First-principles data

With RPBE on r²SCAN geometries, we obtain for Re on Ti's site at the I2 stacking fault on (0001) in Ti [P63/mmc] (remark: not checked against measurements; a lower structure may be missing) a ΔE_seg (site adjacent to the fault plane, nearest position, negative = segregation favored) of -0.129 eV. Calculations on interstitial Ni atom at an intrinsic stacking fault (ISF) on (111) in germanium (Ge) [Fd-3m] (charge state 0) with HSE06 on r²SCAN geometries (VASP) (remark: not checked against measurements) yield an E_seg at the most favorable fault site, negative for attraction to the fault of -0.188 eV. With HSE06 on r²SCAN geometries, we obtain for interstitial H at the single Shockley stacking fault (4,2) on (0001) in SiC [P63mc] (6H polytype, Zhdanov numbers counted towards the Si face, charge +1) (remark: not checked against measurements) a ΔE_seg (most stable site in or adjacent to the polar fault vs. the side where the guest is lower in energy, < 0 if bound) of 0.000 eV. With r²SCAN (VASP), we obtain for germanium replacing phosphorus at the intrinsic stacking fault on the (111) plane in indium phosphide (InP) [F-43m] (charge state -1) (remark: not checked against measurements; uncertain by about 0.005 eV from the potential step across the fault) a dopant segregation energy at the site closest to the fault plane, taken from the side of the polar fault with the lower dopant energy, negative values meaning segregation is favored of 0.028 eV and a minimum segregation energy over sites near the planar fault, for the side of the polar fault on which the defect has the lower energy, negative if bound to the fault of 0.008 eV. Calculations on interstitial hydrogen atom at an I₂-type stacking fault on (0001) in zirconium (Zr) [P6_3/mmc] with PBEsol on r²SCAN geometries (remark: not checked against measurements) yield an E_seg at the most favorable fault site, negative for attraction to the fault of -0.141 eV. With RPBE on rescaled rev-vdW-DF2 geometries, we obtain for the IrSi(011) slab with one Sb atom substituted at the Ir site 0.8 Å below its Si-terminated surface (lattice constants ordered b < a < c, antimony displaced from the site upon relaxation) (remark: the same calculation in rev-vdW-DF2 missed its lab check on pure metals; metastable, as the impurity lies lower away from the site; reference state: a whole plane shifted sideways, so it may depend on the slab's size; reference state: metastable, as a structure with a displaced host atom lies lower) a segregation energy relative to the equivalent site 3.5 Å below the surface (negative if this site is favored) of -2.01 eV. With PBEsol on r²SCAN geometries, we obtain for the aluminum vacancy at the unstable stacking fault of the [001](110) slip system in ruthenium aluminide (RuAl) [Pm-3m] (remark: not checked against measurements; the reference site may not be converged; the straight path's top, though a path that relaxes sideways is lower) a ΔE_seg (site adjacent to the fault plane, nearest position, negative = segregation favored) of -0.580 eV. Calculations on Mn on B's site at the coherent twin boundary on (111) in BN [F-43m] (a rotation twin, charge -1) with PBEsol on r²SCAN geometries (remark: not checked against measurements) yield a dopant segregation energy at the site closest to the fault plane, taken from the side of the polar fault with the lower dopant energy, negative values meaning segregation is favored of -0.075 eV and a minimum segregation energy over sites near the planar fault, for the side of the polar fault on which the defect has the lower energy, negative if bound to the fault of -0.087 eV.